Simulation summary

1. bare Cu(111), surface Cu atom (bonded to 9 Cu, and to O of the adsorbate; 0.1 Å above the adsorbate-free surface's top heavy atom) beside intact adsorbed tBuOH, coverage 1.14 per nm²: PBEsol ΔSCF on r²SCAN+rVV10 geometries (remark: its lab check passed, but had no case like this) core-level Cu 2p3/2 binding energy (from the Fermi level, calibrated to one measured line) 932.43 eV, core-level Cu 2p3/2 binding-energy shift (relative to the substrate's own line) -0.38 eV